First-principles data

formula, case, functional, remark, result
amorphous HfO2 with 6.7 OH per nm², "reaction HfCl4 → HfCl3* + Cl* at a full inhibitor layer of HCOOH (bound by HCOOH + OH* → CHO2* + H2O; 6.7 per nm²), 1.19 nm² cell, gas at 10 Pa", transition-state theory on HSE06-D3(BJ)//r2SCAN+rVV10, "not checked against measurements; from a constrained structure, not a true saddle; one patch of a glass that a learned potential made; other bonds change too; the product can fall back, so it assumes a further step that takes 1 s; with estimated vibrations", "lg(r_net / s⁻¹) per site, competing pathways excluded, T = 150 °C -14.9; lg(r_net / s⁻¹) per site, competing pathways excluded, T = 250 °C -14.4; lg(r_net / s⁻¹) per site, competing pathways excluded, T = 350 °C -14.2"
pristine (100) surface of TiN, "Mo(CO)6 adsorbed on a full inhibitor layer of ethanol (bound by EtOH → C2H5O* + ½ H2; 6.7 per nm²), 1.78 nm² cell, gas at 10 Pa", transition-state theory on r2SCAN+rVV10, not checked against measurements; its electronic state is in doubt; with estimated vibrations, "log₁₀ of the equilibrium fractional surface coverage of the undissociated molecule at 250 °C, reactions excluded -10.0"
clean ruthenium (0001) surface, "reaction Hf(NMe2)4 → C8H23HfN4* + H* (by C-H scission; Hf(NMe2)4 = tetrakis(dimethylamido)hafnium) at a full inhibitor layer of diethyl disulfide (bound by Et2S2 → 2 C2H5S*; 2.5 per nm²), less one molecule per cell,, 1.57 nm² cell", rev-vdW-DF2//r2SCAN+rVV10, not checked against measurements; an unconfirmed saddle, "saddle-point energy relative to the isolated reactants -0.28 eV; surface reaction barrier starting from the adsorbed state 0.58 eV; ETS(inhibited) − ETS(uninhibited), each at its best site 2.56 eV"
amorphous SiO2 with an OH density of 4.1 nm⁻² and an adsorbed O-Ru(cymene)(chd·H)* left by O-H* + Ru(cymene)(chd), "reaction Ru(cymene)(chd·H)* + H2 → Ru(chd·H)(H2)* + cymene (with further changes of bonds), 1.45 nm² cell, gas at 10 Pa", transition-state theory on r2SCAN+rVV10, not checked against measurements; a lower path may exist; one patch of a glass that a learned potential made; other bonds change too; the precursor's own reaction is doubtful; the saddle covers only part of the step; the slab has a lower form; with estimated vibrations, "lg(r_net / s⁻¹) per site, competing pathways excluded, T = 150 °C -10.1; lg(r_net / s⁻¹) per site, competing pathways excluded, T = 250 °C -7.3; lg(r_net / s⁻¹) per site, competing pathways excluded, T = 350 °C -5.4; lg(r_net / s⁻¹) per site, competing pathways excluded, T = 450 °C -4.0"
clean tungsten (110) surface, "reaction [C4H9S]* + HfCpCl3 → Cl* + [C4H9S]Hf(C5H5)Cl2 (HfCpCl3 = trichloro(cyclopentadienyl)hafnium) at a full inhibitor layer of butanethiol (bound by BuSH → C4H9S* + ½ H2; 6.1 per nm²), 1.48 nm² cell, gas at 10 Pa", transition-state theory on rev-vdW-DF2//r2SCAN+rVV10, "not checked against measurements; an inhibitor lifts off the surface, over an unknown barrier; from a constrained structure, not a true saddle; includes a rearrangement of the surface; the final products' energy is unknown; the top may be a constrained point on the way into the layer; with estimated vibrations", "lg(r_net / s⁻¹) per site, competing pathways excluded, T = 150 °C -32.4; lg(r_net / s⁻¹) per site, competing pathways excluded, T = 250 °C -26.6; lg(r_net / s⁻¹) per site, competing pathways excluded, T = 350 °C -22.6"